Computed values

beta-Ga2O3 (C2/m), Ge on Ga's site next to Zn on Ga's site, in its lowest form at each charge by DD-r2SCAN (remark: not checked against measurements) -> lowest principal value of the force dipole tensor at defect charge q = 0 (positive when it dilates the crystal) 1.5 eV, intermediate principal elastic dipole component, charge 0 (sign convention: positive = expansive) 1.8 eV, P_1 in the 0 charge state (elastic dipole principal values ordered P_1 ≥ P_2 ≥ P_3, positive for dilatation of the crystal) 1.9 eV
GeSe (amorphous), reaction Ge-Se + NH3 → Ge-NH2 + H-Se of one molecule with one Ge-Se bond, scissile bond of 2.51 Å chosen to give a low-energy product, attacked Ge center 3-fold coordinated by Se, departing Se 2-fold by Ge with a bond angle of 101° by PBE0-D3(BJ) on r2SCAN+rVV10 geometries (remark: the same calculation in r2SCAN+rVV10 missed its lab check on reaction energies; a learned potential made the glass; other bonds change too; the attacked bond doesn't fully break) -> energy of the product minus that of the free molecule plus the empty glass 0.76 eV
V_O with NH added near the Al2O3/Si(001) interface, depth 0.2 Å into a-Al2O3 above interface 1, the upper Si(001) face by HISS (remark: one site in one model; not checked against measurements) -> passivation reaction energy (negative = exothermic) with N2 and H2 molecules as reservoirs, E_F at mid-gap of Si -2.16 eV, passivation reaction energy (negative if exothermic) from NH3, releasing H2, Fermi level at mid-gap of Si -0.93 eV
clean (100)-oriented MgO surface, surface Mg atom (bonded to 5 O, and to N of the adsorbate; 0.2 Å above the adsorbate-free surface's top heavy atom; one of 3 alike) beside intact adsorbed Zr(NMe2)4, surface coverage 0.71 nm⁻² by r2SCAN ΔSCF on r2SCAN+rVV10 geometries (remark: its lab check passed, but had no case like this) -> Mg 2p3/2 chemical shift referenced to the substrate's own Mg 2p3/2 line 0.36 eV, initial-state Mg 2p3/2 chemical shift referenced to the substrate signal 0.33 eV, core-hole screening contribution to the Mg 2p3/2 BE shift relative to the substrate signal 0.03 eV
subsurface interstitial O under the Mo/Si-terminated tetragonal MoSi2(110) surface, the most weakly bound atom of an adsorbed layer of 5.6 O atoms/nm² (3 per cell), with the others left on the surface, most stable site 2.15 to 4.3 Å deep by rev-vdW-DF2 -> height of O relative to the top atomic plane of the clean surface -3.33 Å, distance between O and the closest Si atom 1.80 Å, distance between O and the closest Mo atom 2.08 Å, nearest-neighbor O–O distance between this atom and the rest of the layer 5.12 Å, Bader charge of the oxygen atom -1.60 e
bismuth cluster (n = 2) on a bare GaAs(110) substrate, minimum-energy surface-parallel geometry by r2SCAN+rVV10 -> shortest Bi-Bi internuclear distance in the cluster 2.95 Å, shortest distance to a surface Ga atom 2.70 Å, sum of the Bader charges of the cluster atoms 0.26 e, net Hirshfeld spin moment of the cluster 0.0 Bohr magnetons, cluster–support adhesion energy, E_adh (gas-phase cluster fixed in the adsorbed geometry as reference, positive for binding) 2.19 eV
adsorbed Pt monomer at a type-B step (triangular microfacet) on Pd(111) by transition-state theory on PBEsol (remark: the same calculation in r2SCAN+rVV10 missed its lab check on barriers; the adatom is metastable, as it's lower once it enters or rearranges the surface; the program warned about an electronic state) -> terrace hopping rate per path at 25 °C 5e+09 s⁻¹, terrace hopping rate per path at 100 °C 1.6e+10 s⁻¹, terrace hopping rate per path at 250 °C 6.1e+10 s⁻¹
clean gold (111) surface, ordered monolayer of the sulfonic acid C4H10O3S (R-SO3H → RSO3* + ½ H2, R = butyl), packing density 3.92 molecules/nm², 2 per supercell by r2SCAN+rVV10 on rev-vdW-DF2 geometries (remark: this kind of calculation missed its lab check; such changes were mostly too negative; without the herringbone reconstruction) -> ΔΦ -0.14 eV
elementary step BH2OC(CH3)(CHC(CH3)(O))(ads) → acac(ads) + BH2(ads) on the Ru(10-15) surface, acac: acetylacetonate by RPBE//rev-vdW-DF2 (remark: a lower, chelated state may have been missed) -> activation barrier relative to the adsorbed reactant 0.55 eV
a-Ga-Zn-O (cation ratio Ga:Zn = 1:2), O atom (bonded to 3 Ga at 1.84 to 1.96 Å), quenched sample no. 4, free of defects by r2SCAN with semicore states (remark: such values missed their lab check; a learned potential made the glass) -> ¹⁷O quadrupole coupling C_Q (eQV_zz/h) 3.97 MHz
wurtzite AlN (P63mc), Be on Al's site next to Li on Al's site, charge -1, spin 1, about C1 symmetry, nucleus: Al with 4 N at 1.85 to 1.92 Å, 3.09 Å from the atom with the most spin by PBEsol on HSE06 geometries (remark: the sign means little, as η is near 1) -> ²⁷Al quadrupolar coupling constant 6.23 MHz
monoclinic HfO2 (P21/c), C on O's site next to La on Hf's site, on the O site with 3 Hf neighbours at a mean 2.08 Å, net spin 1 μB at charge +2 and 2 μB at charge +1, in a metastable form at charge +1 by DFT-r2SCAN (remark: it has rearranged away from the named sites; one charge is never the lowest (negative U); a lower electronic state was found; the host also self-traps holes; such barriers missed their lab check, and real ones can be far lower) -> Marcus barrier for hole capture in charge state +1 1.23 eV